Fe3Ni2Pd (Cmmm, orthorhombic) was studied in DFT (r2SCAN), where its elastic constant (C11) equals 232 GPa, its elastic constant (C12) equals 173 GPa, its elastic constant (C13) equals 148 GPa, its elastic constant (C22) equals 231 GPa, its elastic constant (C23) equals 149 GPa and its elastic constant (C33) equals 289 GPa.